Simulation summary

With DFT-HSE06, we obtain for trigonal MnNiS2 (P-3m1, no. 164) a theoretical energy gap of 2.10 eV.
With DFT-HSE06, we obtain for cubic WNiCsBr6 (F-43m, no. 216) a theoretical direct band gap of 0.68 eV.